First-principles data

Calculations on amorphous Al0.7Ga0.3O1.5 on 4H-SiC with dielectric-dependent PBE0 (remark: a learned potential made the glass) yield a calculated gate dielectric bandgap of 6.209 eV. With dielectric-dependent PBE0, we obtain for amorphous Sr0.8Al0.2O1.1 on 4H-SiC (remark: a learned potential made the glass) a calculated gate dielectric bandgap of 4.972 eV. With dielectric-dependent PBE0, we obtain for 4H-SiC covered by a-Sc$_{0.6}$La$_{0.4}$O$_{1.5}$ (remark: a learned potential made the glass) a calculated gate dielectric bandgap of 5.620 eV. Calculations on GaSb covered by a-AlLuO$_{3}$ with dielectric-dependent PBE0 (remark: a learned potential made the glass; this method failed its lab check) yield a calculated gate dielectric bandgap of 6.397 eV. With dielectric-dependent PBE0, we obtain for GaN covered by a-In$_{0.6}$Si$_{0.4}$O$_{1.7}$ (remark: a learned potential made the glass) a calculated gate dielectric bandgap of 4.581 eV. With dielectric-dependent PBE0, we obtain for amorphous Si0.8Ta0.2O2.1 on GaN (remark: a learned potential made the glass) a calculated gate dielectric bandgap of 8.244 eV. Calculations on AlGaAs$_{2}$ covered by a-Si$_{3}$N$_{4}$ with dielectric-dependent PBE0 (remark: a learned potential made the glass; this method failed its lab check) yield a calculated gate dielectric bandgap of 4.655 eV. Calculations on 4H-SiC covered by a-Sr$_{0.6}$Mg$_{0.4}$O with dielectric-dependent PBE0 (remark: a learned potential made the glass) yield a calculated gate dielectric bandgap of 4.930 eV. With dielectric-dependent PBE0, we obtain for GaN covered by a-Zr$_{0.8}$Lu$_{0.2}$O$_{1.9}$ (remark: a learned potential made the glass) a calculated gate dielectric bandgap of 5.668 eV. Calculations on amorphous Sm0.7B0.3O1.5 on Si with dielectric-dependent PBE0 (remark: a learned potential made the glass; this method failed its lab check; 4f levels left out) yield a calculated gate dielectric bandgap of 6.120 eV. Calculations on amorphous Ti2Y2O7 on Si with dielectric-dependent PBE0 (remark: a learned potential made the glass; this method failed its lab check) yield a calculated gate dielectric bandgap of 5.221 eV. With dielectric-dependent PBE0, we obtain for Ge covered by a-Hf$_{0.6}$La$_{0.4}$O$_{1.8}$ (remark: a learned potential made the glass; this method failed its lab check) a calculated gate dielectric bandgap of 5.835 eV.